a single Cu adatom on Cu(111) at an Cl coverage of 0.25 ML was studied in RPBE (remark: the same calculation in r2SCAN+rVV10 missed its lab check on metal adatoms; the added element's arrangement is assumed), where its E_ads (vs. isolated atom, negative = bound) equals -2.779 eV.